Computed values

According to r2SCAN, BaCoF6 (barium cobalt fluoride) in R-3m has an energy of formation of -2.9 eV/atom.

According to r2SCAN, K2NaOsO6 (potassium sodium osmium oxide) in Fmm2 has a density of 4.43 g/cm³ and a cohesive energy of 4.22 eV/atom.

At the r2SCAN level, CaPd3P2 (calcium palladium phosphide) in P-3m1 shows a density of 6.81 g/cm³, an energy above competing phases of 153 meV/atom, a cohesive energy of 4.24 eV/atom and a states at Fermi level of 0.44 per eV per atom.

According to r²SCAN+rVV10, Ba2CaCl6 in P21/c has an energy of formation of -2.9 eV/atom.